Calculated properties

Formula  Space group  Case  Functional  Remark  Result
CaSrNCl  R3m  (11-20) facet, slab thickness = 11.2 Å  GGA-PBEsol  -  electron affinity χ 1.56 eV
Pb3SnSSe3  Pmm2  As substituting for Se (site 2 of 3), 1 in 12  DFT-LDA  doubtful: it includes the strain energy of another functional's geometry  substitution energy E$_{sub}$ 1.10 eV
Cu2ZnSiSe4  Pmn21  Bi substituting for Si, 1 in 4  r²SCAN  -  total spin moment m$_{s}$ of the cell 0.926 μ_B; largest single-site spin moment (m$_{max}$) 0.100 μ_B
Hf2TiN3  P21/m  -  GGA-PBEsol  -  cell volume per atom 10.8 A^3/atom
rock-salt hafnium nitride  Fm-3m  -  GGA-PBEsol  -  near-Fermi-level density of states (DOS, window half-width ≈ 0.4 eV) 0.296 states/eV per atom
PdTiZr$_{2}$Te$_{8}$  -  neutral Ti antisite on the Zr site (site 1 of 2) in a sheet, 36-site supercell, all Δμ = 0 relative to the elemental phases  GGA-PBEsol  -  ΔE$_{f}$ 0.58 eV
MgTeMoO6  P21212  -  r2SCAN+rVV10  doubtful  orientationally averaged effective hole mass (harmonic average) 3.389 mₑ
NaTiS$_{2}$ (sodium titanium disulfide)  -  (11-20) surface slab, with a thickness of about 10 Å  HSE12  doubtful: this k-mesh is coarse for a metal  electron work function 3.59 eV
Ga$_{2}$BP$_{3}$  P3m1  -  HSE  -  E$_{form}$ -0.26 eV atom⁻¹
AuY$_{6}$Se$_{5}$  C2/m  (0 1 0) facet, slab thickness = 6.1 Å  HSE  -  electron work function 2.78 eV
ZnCdMgSe$_{3}$  P3m1  Al at the Zn position (site 2 of 2), sublattice concentration 1/6  HSE  -  theoretical gap between the highest occupied and lowest unoccupied levels 0.000 eV
CrCoCu$_{2}$O$_{4}$  C2/m  Cl at the O position (next to 3 Co and 1 Cu), sublattice concentration 1/16  TPSSh  doubtful  total spin moment m$_{s}$ of the cell 0.500 μ_B; largest single-site spin moment (m$_{max}$) 2.773 μ_B
Hf4NiGe  I422  neutral Hf-on-Ni antisite, 24-atom cell, from the pure elements  DFT-LDA  doubtful: it includes the strain energy of another functional's geometry  ΔE$_{f}$ 1.32 eV
Ra$_{2}$GeO$_{4}$  I4/mmm  (0 0 1) facet, slab thickness = 6.7 Å  r2SCAN-L  -  electron affinity χ 0.80 eV
Ti3CuGa3  C2/m  -  PET-OMat-S (machine-learned potential)  -  cell volume per atom 15.6 A^3/atom
In$_{7}$P$_{6}$Sb  R3m  neutral Sb self-interstitial, 42-site supercell, all Δμ = 0 relative to the elemental phases  vdW-DF2  doubtful: it includes the strain energy of another functional's geometry  ΔE$_{f}$ 3.58 eV
Pb2HfRuO6  I4/m  (100) surface, 8.5 Å film  HSEsol  -  theoretical VBM–CBM gap 1.55 eV
VBa$_{2}$S$_{4}$  P2$_{1}$/m  Nb at the vanadium position, sublattice concentration 1/4  r²SCAN  -  near-Fermi-level density of states (DOS, window half-width ≈ 0.4 eV) 0.237 states/eV per atom; spin polarization near E$_{F}$ 97.64 %; total spin moment m$_{s}$ of the cell 4 μ_B; largest single-site spin moment (m$_{max}$) 1.483 μ_B
Nb$_{2}$AlScO$_{8}$  Cm  -  HSE  -  theoretical maximum bandgap in the neighbourhood of the Fermi energy 4.956 eV; theoretical gap between the highest occupied and lowest unoccupied levels 4.956 eV
In$_{2}$Ni$_{4}$La$_{3}$  C2/m  -  PET-OMat-S (machine-learned potential)  -  cell volume per atom 21.6 A^3/atom
In6GaP3As4  R3m  Ge substituting for In (site 3 of 6), 5.56% Ge  r²SCAN  doubtful  total spin moment m$_{s}$ of the cell 0.385 μ_B; largest single-site spin moment (m$_{max}$) 0.056 μ_B
YLiS$_{2}$  R-3m  -  GGA-PBEsol  -  cell volume per atom 19.6 A^3/atom
La4Ni3O8  I4/mmm  C substituting for O (site 1 of 3), 1 in 16  PBEsol+DMFT  -  largest screened d-shell local moment in the paramagnetic phase 0.615 μ_B; largest unscreened (instantaneous) d-shell local moment 1.194 μ_B
MgRuIn2  Cmcm  (110) surface, 9.7 Å film  rev-vdW-DF2  doubtful: it includes the strain energy of another functional's geometry  surface energy 1.28 J/m²
Mo$_{2}$TiS$_{5}$Se  -  2D form  r²SCAN  doubtful  ionization potential (IP) 6.15 eV
LaPt4Al3  C2/m  -  r²SCAN  -  R(589 nm) 65.73 %; refractive index at a wavelength of 589 nm 2.184; extinction coefficient at 589 nm 3.919; extinction coefficient at 193 nm 1.635
SrAg2SbAs  P4/nmm  (100) surface, 6.9 Å film  GGA-PBEsol  -  surface energy 0.67 J/m²
rhombohedral CuLaO$_{3}$  -  Sc at the La position, sublattice concentration 1/8  HSE  doubtful: it includes the strain energy of another functional's geometry  substitution energy E$_{sub}$ 1.30 eV
ZnNi$_{2}$Co  R-3m  -  HSE  doubtful: it includes the strain energy of another functional's geometry  E$_{form}$ -0.02 eV atom⁻¹
Bi$_{2}$Zr$_{4}$Sb  I-42d  Sn at the Sb position, sublattice concentration 1/4  PET-OMat-S (machine-learned potential)  -  substitution energy E$_{sub}$ 0.38 eV
Sc$_{2}$TeSe  R3m  -  HSE  -  bulk modulus B$_{0}$ 81 GPa
MoHf$_{2}$Ba$_{3}$O$_{9}$  P-3m1  -  r²SCAN  -  near-Fermi-level density of states (DOS, window half-width ≈ 0.4 eV) 0.190 states/eV per atom; spin polarization near E$_{F}$ 99.86 %; largest single-site spin moment (m$_{max}$) 1.227 μ_B